Computed values

We ran DD-PBE0 on HSE06 geometries on the Ti-Sn pair (Ti_{Hf}–Sn_{Hf}) in m-hafnia (defect charge -1, electron spin 1/2, point symmetry ~C1) and found that its total net spin on hafnium atoms is 0.02 electrons, its total net spin on oxygen atoms is 0.08 electrons, its total net spin on tin atoms is 0.00 electrons and its total net spin on titanium atoms is 0.90 electrons.
We ran DD-PBE0 on HSE06 geometries on Y on Hf's site in HfZrO4 [Pc] (polar orthorhombic phase, Hf and Zr in alternate (001) planes, charge +1, spin 1, about C1 symmetry) (remark: a lower, rearranged state exists; the defect's images may have set the spin's place) and found that its total net spin on hafnium atoms is -0.04 electrons, its total net spin on oxygen atoms is 2.07 electrons, its total net spin on yttrium atoms is 0.00 electrons and its total net spin on zirconium atoms is -0.04 electrons.
We ran HSE06 on Hf-site Ti (Ti_{Hf}) in zircon-type hafnium silicate (spin-1/2 center with net charge -1 and nearly D_2d geometry) and found that its total net spin on hafnium atoms is 0.00 electrons, its total net spin on oxygen atoms is 0.07 electrons, its total net spin on silicon atoms is 0.01 electrons and its total net spin on titanium atoms is 0.92 electrons.